Simulation summary

Cd3HgSe4 (Pm), Au substituting for Cd (site 1 of 3), 1 in 12
functional: TASK
remark: doubtful
M_tot per cell: 0.246 Bohr magnetons
maximum atom-resolved spin moment: 0.064 Bohr magnetons

Cu₃AuLi₁₆ (I4/m)
functional: DFT-HSE06
remark: doubtful: it includes the strain energy of another functional's geometry
formation energy: -0.1 eV/atom

L12 PtNi3 (Pm-3m), Pd substituting for Ni, 1 in 24
functional: HISS
remark: doubtful: the cells may be in different spin or electronic states, so their differences needn't come from the stated change
DOS near E_F (about ±0.4 eV): 0.301 states/eV per atom
electron spin polarization in an energy window around E_F: -21.92 %
M_tot per cell: 22.54 Bohr magnetons
maximum atom-resolved spin moment: 0.991 Bohr magnetons

MgCd₂Hg₂Te₅ (Imm2), (100) surface, film thickness 9.2 Å
functional: vdW-DF-C09
theoretical E_g^dir: 1.316 eV

D023 ZrAl3 (I4/mmm), (100) surface, 4.0 Å film
functional: DFT (LDA)
E_vac − E_F: 4.1 eV
measured: ZrAl3 (phase not stated): work function = 3.31 eV (1400 K, approximate)

MgCd₄Se₅ (Cm), (010) surface, film thickness 4.3 Å
functional: vdW-DF-cx
IP: 5.9 eV

PbSe (P3̄m1)
functional: DFT (LDA)
theoretical gap between the highest occupied and lowest unoccupied levels: 0.000 eV

Ge₂Sb₂Se₅ (P3̄m1), nanosheet, layer number N = 1
functional: r²SCAN+rVV10
cleavage energy E_cl: 0.3 J/m²

Mg2CdSe3 (Cc), As substituting for Se (site 3 of 3), 5.56% As
functional: PBE0-1/3
theoretical gap between the highest occupied and lowest unoccupied levels: 2.247 eV
M_tot per cell: 1 Bohr magnetons
maximum atom-resolved spin moment: 0.447 Bohr magnetons

Ge₅Si₄C (R3m)
functional: DFT-PBEsol
DOS near E_F (about ±0.2 eV): 0.093 states/eV per atom
shear modulus (VRH average): 52.66 GPa
Young's modulus (Voigt–Reuss–Hill average): 131.5 GPa
elastic tensor component C11: 150.6 GPa
elastic tensor component C12: 57.94 GPa
elastic tensor component C13: 41.86 GPa

ScZr₃Ru₄ (R3̄m)
functional: DFT-r2SCAN
formation energy: -0.7 eV/atom

Na₃NbSe₄ (I4̄3m), neutral Se monovacancy, supercell size: 32 atoms, reference: pure elements
functional: DFT-PBEsol
defect formation enthalpy ΔH_f: 3.4 eV

CsNa₂I₃ (C2/m)
functional: DFT-PBEsol
V/N: 39 Å3/atom

Zn3S2Se (P31m)
functional: DFT-HSE06
theoretical largest E_g near the Fermi energy: 2.966 eV
theoretical gap between the highest occupied and lowest unoccupied levels: 2.966 eV

V₁₂AuSi₃ (Pmmm), Ta at the vanadium position (site 4 of 5), 1 out of 24
functional: PBEsol+DMFT
largest long-lived d-shell local moment in the paramagnetic state: 0.416 Bohr magnetons
maximum equal-time d-shell moment: 1.924 Bohr magnetons

ZnAl3 (P4/mmm)
functional: r²SCAN+D3(BJ)-ATM
V/N: 15 Å3/atom

Sc2Ru3Co (R-3m), Ni substituting for Co, 1 in 4
functional: DFT-r2SCAN
DOS near E_F (about ±0.4 eV): 0.848 states/eV per atom
electron spin polarization in an energy window around E_F: -16.79 %
M_tot per cell: 2.797 Bohr magnetons
maximum atom-resolved spin moment: 1.472 Bohr magnetons

InGa₃AsSb₃ (R3m)
functional: PET-OMat-S (machine-learned potential)
lowest q = 0 optical phonon frequency ν_opt (minus sign if imaginary): 30.85 cm^-1

SrTaF₇ (P2₁/m), (010) surface, film thickness 14.4 Å
functional: DFT (LDA)
IP: 9.4 eV

Y₂PtTe (R3̄m), (112̄0) surface, film thickness 8.2 Å
functional: DFT-HSE06
theoretical E_gap: 0.0 eV

Ta₈Ni (I4/mmm), (110) surface, film thickness 6.7 Å
functional: DFT-HSE06
remark: doubtful: it includes the strain energy of another functional's geometry
E_surf: 2.9 J/m²

WC-type ZrSe (P-6m2)
functional: DFT-PBEsol
shear modulus (VRH average): 80.55 GPa
Young's modulus (Voigt–Reuss–Hill average): 200.6 GPa
elastic tensor component C11: 190.8 GPa
elastic tensor component C12: 78.70 GPa
elastic tensor component C13: 102.3 GPa
elastic tensor component C33: 251.7 GPa

TiSi₄C₅ (I4̄), neutral Ti monovacancy, supercell size: 40 atoms, reference: pure elements
functional: DFT-HSE06
defect formation enthalpy ΔH_f: 7.4 eV

IrGe₄ (P3₁21), Y at the Ir position, 1 out of 6
functional: optB88-vdW
remark: doubtful: it includes the strain energy of another functional's geometry
ΔE_sub: 1.2 eV